DFT results

We ran SevenNet-l3i5 (machine-learned potential) on CeAu6Si2 [P4/mmm] and found that its bulk modulus is 101 GPa.